First-principles data

r²SCAN gives NaTa7Nb2C9 (P4/mmm, No. 123) a bulk modulus of 204 GPa.
r²SCAN gives KBaHO (P4/nmm, No. 129) a bulk modulus of 33 GPa.
r²SCAN gives Fe6Ga (R-3m, No. 166) a bulk modulus of 171 GPa.
r²SCAN gives quaternary Heusler MnCoRhSn (F-43m) a bulk modulus of 168 GPa.
r²SCAN+U gives CrTiO5 (Pnma, No. 62) a bulk modulus of 40 GPa.
r²SCAN predicts that RuSi64 (P-43m, No. 215) has a bulk modulus of 98 GPa.
r²SCAN+rVV10 predicts that Fe2C7O7S2 (Pnma) has a bulk modulus of 11 GPa.
r²SCAN predicts that WMo35N19 (Cm, No. 8) has a bulk modulus of 322 GPa.